DFT results

Within DFT-HSE06, a GaZn2Ag(11-20) slab (R3m) (5.8 Å thick film) (remark: doubtful) is found to have a work function of 4.2 eV.
Within HSE12, the (100) surface of TaNb2Si2 (P4/mbm) (13.4 Å film) (remark: doubtful: it includes the strain energy of another functional's geometry) is found to have a surface energy of 2.7 J/m².
A neutral Zn-on-Pt antisite (5-fold site) in Ba2Pt3ZnSi4 (P-4m2) (30-atom cell) was studied in GAM, where its density of states within about 0.4 eV of the Fermi level equals 0.444 states/eV per atom.
Within SevenNet-0 (machine-learned potential), MnAuZn6 (P4/mmm) (remark: doubtful: it relaxed to a cell whose proportions differ from the given one's by over 8%) is found to have an energy of formation of -0.1 eV per atom.
Within rSCAN, LaAlS3 (R-3c) is found to have a hole mass (harmonic mean over directions) of 0.492 m_e.
F substituting for O (site 3 of 3) in Y3PO3 (P-1) (1 in 12) was studied in DFT-r2SCAN, where its lattice constant a equals 3.697 Å, its lattice constant b equals 6.695 Å, its lattice constant c equals 10.37 Å, its mean distance from the doped site to its 4 nearest neighbours equals 2.413 Å and its change in volume per atom equals 0.694 %.
When undoped PbS (Fm-3m) is measured, the band gap is 0.41 eV (direct). Within DFT-HSE06, Sn substituting for Pb in galena (PbS) (Fm-3m) (6.25% Sn) (remark: doubtful: the cell, or its vacuum, may be too small for this result) is found to have a calculated widest gap near the Fermi level of 0.598 eV and a calculated gap between filled and empty levels of 0.598 eV.
Within vdW-DF3-opt1, an AlCuPt(110) slab (F-43m) (10.2 Å thick film) (remark: doubtful: it includes the strain energy of another functional's geometry) is found to have a surface energy of 1.4 J/m².
A sheet of GeGaSbSe (P3m1) (2 layers) was studied in MS1, where its mean electron mass equals 0.15 electron masses.
Within MS1, a (001)-oriented film of Cr2W (≈13 Å thick, Cr → Mo substitution at the outermost Cr sites) is found to have a density of states within about 0.2 eV of the Fermi level of 0.746 states/eV per atom.
Within MS2, Sb substituting for Se (next to 6 Ge) in Sn2Ge5Se2Te5 (Cm) (1 in 6) (remark: doubtful: it includes the strain energy of another functional's geometry) is found to have a substitution energy of 0.9 eV.
Within vdW-DF-C09, the (100) surface of K2RuCl4Br2 (I4/mmm) (10.4 Å film) is found to have a net moment of 0.2 μB per atom.